Simulation summary

- tetragonal BaAl₂SnO₆ (space group #123), under 4 GPa: PBEsol volumetric change -2.168 %
- L10 NiFe (space group P4/mmm), at 1.5 GPa: PBEsol volumetric change -0.740 %
- AgAu4Pd (space group P-6m2), at 12 GPa: PBEsol volumetric change -6.101 %
- tetragonal RuCoSi₂ (space group #123), under 9 GPa: PBEsol volumetric change -3.257 %